Simulation summary

cubic GaP in F-43m, #216, copper on the gallium sublattice at the P-core 30° Shockley partial dislocation, Burgers vector 1/6⟨112⟩, line along ⟨110⟩, glide plane (111), core structure: glide set, with its core atoms paired along the line, one defect per 15.4 Å of line
functional: DFT-r2SCAN
remark: not checked against measurements
charge transition level ε(+1/0) in the bulk, relative to the VBM: 0.02 eV
charge transition level ε(0/-1) in the bulk, relative to the VBM: 0.19 eV
charge transition level ε(-1/-2) in the bulk, relative to the VBM: 0.63 eV

cubic AlAs in F-43m, #216, substitutional O on the As site at the As-core 90° Shockley partial, Burgers vector 1/6⟨112⟩, line along ⟨110⟩, glide plane (111), core structure: glide set, with the double-period reconstruction, one defect per 16.1 Å of line
functional: DFT-r2SCAN
remark: not checked against measurements
charge transition level ε(+1/0) in the bulk, relative to the VBM: 1.14 eV
charge transition level ε(0/-1) in the bulk, relative to the VBM: 1.29 eV

AlN in P63mc, Co on Al's site at the threading screw (c-type) dislocation, Burgers vector [0001], line along [0001], lowest core structure found, one defect per 10.0 Å of line
functional: DFT-r2SCAN
remark: not checked against measurements
ε(0/-1) − E$_{VBM}$,bulk at the core: 2.25 eV
ε(-1/-2) − E$_{VBM}$,bulk at the core: 3.16 eV
charge transition level ε(+1/0) in the bulk, relative to the VBM: 0.55 eV
charge transition level ε(0/-1) in the bulk, relative to the VBM: 1.86 eV
charge transition level ε(-1/-2) in the bulk, relative to the VBM: 4.73 eV

cubic AlSb in F-43m, #216, oxygen on the antimony sublattice at the Al-core 90° Shockley partial dislocation, Burgers vector 1/6⟨112⟩, line along ⟨110⟩, glide plane (111), core structure: glide set, with the double-period reconstruction, one defect per 17.5 Å of line
functional: DFT-r2SCAN
remark: not checked against measurements; includes the potential of a charged line, which depends on the cell
ε(+1/-1) − E$_{VBM}$,bulk at the core: 0.73 eV

hexagonal GaN in P6$_3$mc, #186, Na_i at the threading screw dislocation (b = c), [0001] Burgers vector, [0001] line, energetically preferred core among those found, defect–defect distance along the line 10.4 Å
functional: DFT-r2SCAN
remark: not checked against measurements
ε(+1/-1) − E$_{VBM}$,bulk at the core: 1.63 eV

cubic Ge in Fd-3m, #227, Te dopant on the Ge lattice site at the Shockley partial with 90° between its line and Burgers vector, Burgers vector 1/6⟨112⟩, line along ⟨110⟩, glide plane (111), core structure: glide set, with the double-period reconstruction, one defect per 16.1 Å of line
functional: DFT-r2SCAN
remark: not checked against measurements
ε(+1/0) − E$_{VBM}$,bulk at the core: 0.20 eV
charge transition level ε(+2/+1) in the bulk, relative to the VBM: 0.32 eV

cubic GaAs in F-43m, #216, interstitial Be at the core of the 90° Shockley partial dislocation with As core atoms, Burgers vector 1/6⟨112⟩, line along ⟨110⟩, glide plane (111), core structure: glide set, with the double-period reconstruction, one defect per 16.0 Å of line
functional: DFT-r2SCAN
remark: not checked against measurements
charge transition level ε(+2/0) in the bulk, relative to the VBM: 0.55 eV

hexagonal SiC in P6$_3$mc, #186, molybdenum on the silicon sublattice at the Si core of a basal 30° Shockley partial, 4H polytype, Burgers vector 1/3⟨1-100⟩, line along ⟨11-20⟩, glide plane (0001), core structure: glide set, with its core atoms paired along the line, one defect per 12.3 Å of line
functional: DFT-r2SCAN
remark: not checked against measurements
ε(+1/0) − E$_{VBM}$,bulk at the core: 0.99 eV
ε(0/-1) − E$_{VBM}$,bulk at the core: 2.39 eV
charge transition level ε(+2/+1) in the bulk, relative to the VBM: 0.33 eV
charge transition level ε(+1/0) in the bulk, relative to the VBM: 0.88 eV